DFT results

AsSO5 (P-1) was studied in r2SCAN, where its electron effective mass at 8° from the c axis equals 0.30 m₀, its electron effective mass at 7° from the normal to the bc plane equals 1.9 m₀ and its conduction-band effective mass 12° off the ac-plane normal equals 3.5 m₀.

Within r²SCAN+rVV10, C8H6N2O2 (P-1) is found to have an electron effective mass at 17° from [10−1] of 2.6 m₀, an electron effective mass at 35° from [110] of 6.2 m₀ and an electron effective mass at 22° from [1−10] of 7.6 m₀.

Within r2SCAN, BaK2P2O7 (R32) is found to have an ab-plane effective electron mass of 0.53 m₀ and a conduction-band effective mass along c of 0.55 m₀.

Within r²SCAN+rVV10, SmSI (R-3m) is found to have an ab-plane effective electron mass of 1.0 m₀ and a conduction-band effective mass along c of 9.1 m₀.

CrBePbF6 (P1) was studied in r²SCAN+U, where its effective electron mass m*e (∥ [10−1]) equals 1.5 m₀, its conduction-band effective mass 6° off the ac-plane normal equals 2.9 m₀ and its electron effective mass at 6° from [101] equals 6.3 m₀.

Within r²SCAN+U+rVV10, TlFeBr5 (P-1) is found to have an electron effective mass at 10° from [011] of 2.0 m₀, an electron effective mass at 25° from the normal to the bc plane of 3.0 m₀ and an electron effective mass at 22° from [110] of 16 m₀.

Within r2SCAN, BaHfS3 (Pnma) is found to have an effective electron mass in the b direction of 0.25 m₀, an effective mass of electrons along the crystallographic a axis of 0.51 m₀ and a conduction-band effective mass along c of 0.57 m₀.

Within r2SCAN, V2SnCaO8 (C2/m) is found to have an effective electron mass in the b direction of 1.4 m₀, an electron effective mass at 7° from the normal to the bc plane of 4.5 m₀ and an electron effective mass at 7° from the c axis of 8.8 m₀.

Sr2B2O5 (P-1) was studied in r2SCAN, where its electron effective mass at 16° from [110] equals 0.50 m₀, its electron effective mass at 17° from [1−10] equals 0.57 m₀ and its conduction-band effective mass at 12° from the normal to the (001) plane equals 0.67 m₀.

CdLiFrTe2 (I-4m2) was studied in r²SCAN+rVV10, where its ab-plane effective electron mass equals 0.18 m₀ and its conduction-band effective mass along c equals 0.20 m₀.

MnRb4F6 (R-3c) was studied in r²SCAN+U, where its ab-plane effective electron mass equals 0.51 m₀ and its conduction-band effective mass along c equals 0.52 m₀.

MgSr2H6 (P-3m1) was studied in r2SCAN, where its ab-plane effective electron mass equals 0.40 m₀ and its conduction-band effective mass along c equals 0.54 m₀.

Within r2SCAN, InMnYS3 (Cmcm) is found to have a conduction-band effective mass along c of 2.2 m₀, an effective mass of electrons along the crystallographic a axis of 3.4 m₀ and an effective electron mass in the b direction of 8.8 m₀.

Within r²SCAN+U+rVV10, Mn2Br3F (C2/m) is found to have an effective electron mass in the b direction of 0.74 m₀.

Within r2SCAN, RhCo2Rb2S4 (Fmmm) is found to have an effective electron mass in the b direction of 0.48 m₀, an effective mass of electrons along the crystallographic a axis of 2.3 m₀ and a conduction-band effective mass along c of 17 m₀.

RbYb(SO4)2 (P2/c) was studied in r2SCAN, where its effective electron mass in the b direction equals 48 m₀.

Within r²SCAN+rVV10, C14H9BrN2 (P2_1) is found to have an effective electron mass in the b direction of 5.8 m₀ and an electron effective mass at 5° from the normal to the bc plane of 26 m₀.

Within r²SCAN+rVV10, RhBa6P2Br3 (C2/m) is found to have an electron effective mass at 3° from the a axis of 1.4 m₀, a conduction-band effective mass at 3° from the normal to the (001) plane of 2.1 m₀ and an effective electron mass in the b direction of 2.1 m₀.

AgBaP (P-6m2) was studied in r²SCAN+rVV10, where its ab-plane effective electron mass equals 1.7 m₀ and its conduction-band effective mass along c equals 1.0 m₀.

UY3Tl4S8 (R-3m) was studied in r²SCAN+rVV10, where its ab-plane effective electron mass equals 1.4 m₀ and its conduction-band effective mass along c equals 0.68 m₀.

YGd3O6 (Cmc2_1) was studied in r2SCAN, where its conduction-band effective mass along c equals 3.0 m₀, its effective mass of electrons along the crystallographic a axis equals 4.2 m₀ and its effective electron mass in the b direction equals 6.1 m₀.

NaUI4 (C2/m) was studied in r²SCAN+rVV10, where its effective electron mass in the b direction equals 0.44 m₀, its electron effective mass at 7° from the a axis equals 1.1 m₀ and its conduction-band effective mass at 7° from the normal to the (001) plane equals 11 m₀.

Ga2Rb2P2S9 (Pmn2_1) was studied in r²SCAN+rVV10, where its effective mass of electrons along the crystallographic a axis equals 0.55 m₀ and its conduction-band effective mass along c equals 5.8 m₀.

Within r2SCAN, K3BS3O12 (Ibca) is found to have an effective mass of electrons along the crystallographic a axis of 0.59 m₀, an effective electron mass in the b direction of 0.62 m₀ and a conduction-band effective mass along c of 0.65 m₀.

Within r²SCAN+U+rVV10, TiTlK2Cl6 (P-1) is found to have an electron effective mass at 13° from [11−1] of 3.0 m₀, an electron effective mass at 21° from [1−10] of 8.0 m₀ and an electron effective mass at 20° from the c axis of 8.9 m₀.

TcTl2BrCl6 (P1) was studied in r²SCAN+rVV10, where its conduction-band effective mass at 9° from the normal to the (001) plane equals 2.3 m₀, its electron effective mass at 30° from [110] equals 4.4 m₀ and its electron effective mass at 4° from the b axis equals 4.9 m₀.

Within r2SCAN, LaNbP2O12S (Cc) is found to have a conduction-band effective mass along c of 3.1 m₀ and an effective electron mass in the b direction of 7.8 m₀.

AgLi2IBr2 (Cmc2_1) was studied in r²SCAN+rVV10, where its conduction-band effective mass along c equals 0.35 m₀, its effective electron mass in the b direction equals 0.37 m₀ and its effective mass of electrons along the crystallographic a axis equals 0.41 m₀.

LiCeBe2H8 (P-3) was studied in r2SCAN, where its ab-plane effective electron mass equals 34 m₀.

Ni2Ra2CsF9 (R3m) was studied in r²SCAN+U, where its ab-plane effective electron mass equals 8.6 m₀.

C30H30CoF6N6O2 (P-1) was studied in r²SCAN+rVV10, where its electron effective mass at 2° from the b axis equals 14 m₀.

KFr3Se2 (P-4m2) was studied in r²SCAN+rVV10, where its ab-plane effective electron mass equals 0.29 m₀ and its conduction-band effective mass along c equals 0.30 m₀.